compound, system, functional, remark, min E_seg vs. substitutional solute in bulk Ru (E_seg < 0: segregation favored) [eV]
In at the (11-21)[1-100] symmetric tilt grain boundary of hcp Ru, one solute atom per 0.84 nm², DFT-r2SCAN, this method missed its lab check, -0.54